Computed values

Calculations on hexagonal Al₃Ga₂Mg₃ (P6₃/mmc, #194) with r2SCAN yield an unscreened intraband plasma energy of 4.65 eV, a smallest principal value of unscreened ħω_p of 4.30 eV, a lowest-energy plasmon of 13.60 eV, a −ε1/ε2 at 633 nm of 0.78, a solar energy absorption of an opaque layer of 22 % and a luminous transmittance of a 10 nm thick film of 10 %.
With r2SCAN, we obtain for orthorhombic ZrHf₂Si (Cmcm, #63) an electronic density of states at the Fermi level N(EF) of 0.71 per eV per atom.
Calculations on Zr6AgO (P-1) with r2SCAN yield a reflectance at 450 nm of 54 %, a reflectance at 550 nm of 54 %, a reflectance at 633 nm of 55 % and a reflectance at 650 nm of 56 %.
Calculations on trigonal TaSrAsO₆ (P312, #149) with HSE06 yield a computed Eg of 4.4 eV.
With r2SCAN+rVV10 shifted to the HSE06 gap, we obtain for tetragonal SnHg₂Se₄ (I4̄, #82) a computed absorption edge offset above Eg of 0.05 eV, a photon energy hν at the 10 per micron onset of direct absorption of 2.31 eV, an optical absorption coefficient for vertical transitions at a wavelength of 589 nm of 7.9 per μm and an ideal solar conversion efficiency of a 0.5 micron thick PV cell without phonon-assisted absorption of 29.7 %.
With r2SCAN+rVV10, we obtain for monoclinic C₅H₁₁NO (P2₁/c, #14) an E_f of -0.3 eV per atom.
Calculations on monoclinic Be₂LiPH₂ (P2₁/m, #11) with r2SCAN yield a mean Bader basin volume V_Bader of Li of 3.9 Å^3, a mean Bader basin volume V_Bader of Be of 2.0 Å^3, a mean Bader basin volume V_Bader of P of 37.6 Å^3 and a mean Bader basin volume V_Bader of H of 12.4 Å^3.
With r2SCAN+rVV10 shifted to the HSE06 gap, we obtain for orthorhombic TlKSe₃ (Cmc2₁, #36) a computed absorption edge offset above Eg of 0.07 eV, a photon energy hν at the 10 per micron onset of direct absorption of 1.78 eV, an optical absorption coefficient for vertical transitions at a wavelength of 589 nm of 17 per μm and an ideal solar conversion efficiency of a 0.5 micron thick PV cell without phonon-assisted absorption of 28.8 %.
Calculations on trigonal Mg₅Te₄S (P3m1, #156) with r2SCAN+rVV10 yield a mh* (ab plane) of 0.93 m_0.
With r2SCAN, we obtain for orthorhombic Cu₄CaS₃ (Cmcm, #63) a computed direct band gap of 0.49 eV.
With r2SCAN+rVV10, we obtain for monoclinic Tl₃Na₂KCl₆ (C2/m, #12) an effective hole mass 16° away from the [101̄] direction of 0.71 m_0, a m*h,b of 2.5 m_0 and an effective hole mass 25° away from the [101] direction of 3.0 m_0.
With r2SCAN+rVV10, we obtain for monoclinic Cs₂SeS (P2₁/c, #14) a hole mass 17° off the a-axis of 2.6 m_0, a hole effective mass at 17° from the normal to the ab plane of 5.7 m_0 and a m*h,b of 9.9 m_0.
Calculations on orthorhombic Al₃Zn₅ (Cmmm, #65) with r2SCAN yield an ωp of 10.99 eV, a root-mean-square Fermi velocity of 15.7 ×10⁵ m/s, a figure of merit ρ0λ of 6.56 ×10⁻¹⁶ Ω m², a minimum plasma energy ħω_p of 10.72 eV, a Drude plasma energy (maximum over directions) of 11.44 eV and a ρ0λ along the best axis of 6.08 ×10⁻¹⁶ Ω m².
With r2SCAN+U+rVV10, we obtain for trigonal Mn₂AgK₃Cl₈ (P3̄m1, #164) a Vzz at the Ag nucleus of -2.24 ×10²¹ V/m², a silver electric field gradient (EFG) asymmetry parameter of 0.00, a Vzz at the Mn nucleus of -4.00 ×10²¹ V/m², a manganese electric field gradient (EFG) asymmetry parameter of 0.00, an absolute value of the nuclear quadrupole coupling constant of manganese of 31.9 MHz and a frequency of the uppermost Mn NQR line of 9.57 MHz.
Calculations on triclinic C₂₀H₃₄N₂NiO₁₀ (P1̄, #2) with r2SCAN+rVV10 yield an effective mass mn* for electrons 8° away from the a axis of 13 m_0.
With r2SCAN, we obtain for LaHS (P63/mmc) an E_hull of 0.0 meV per atom, an E_coh per atom of 4.92 eV per atom and a theoretical density of 5.24 g/cm3.